Computed values

Q: What does PET-OMat-S (machine-learned potential) give for VNbCN [P3m1] (under biaxial strain of -3% in the (0001) plane)?
A: The average volume per atom is 9.6 Å³ per atom.

Task: estimate the LDA result for KTlI2 [P-3m1].
Answer: me* 0.32 m0